According to MACE-MPA-0 (machine-learned potential), tetragonal NiIn2Co (P4/mmm) has an elastic constant C44 of 71.67 GPa. At the SevenNet-0 (machine-learned potential) level, tetragonal Al2CuNi (P4/mmm) (remark: doubtful: it relaxed to a cell whose proportions differ from the given one's by over 8%) shows an elastic constant C44 of 28.50 GPa, a Poisson's ratio (Hill average) of 0.386, a longitudinal speed of sound in a polycrystal of 4.977 km/s, a transverse speed of sound in a polycrystal of 2.143 km/s and an elastic Debye temperature of 308.5 K.